Crystal; Case; Method; Remark; Q_Bader of O (ground state) [e]; Bader charge on O in the core-hole state, including the charge of the hole [e]
α-cristobalite SiO2(101) with 4.9 single silanols per nm²; "surface O atom (bonded to Si, and to Si of the adsorbate; 0.1 Å above the adsorbate-free surface's top heavy atom) beside the adsorbed product of the step O-SiH2(NEt2)* + NH3 → O-SiH2(NH2)* + HNEt2 (earlier: SiH2(NEt2)2 binds at O-H and loses NEt2 as HNEt2), coverage 0.61 per nm²"; r2SCAN on r2SCAN+rVV10 geometries; the product may have lower forms; -1.63; -0.91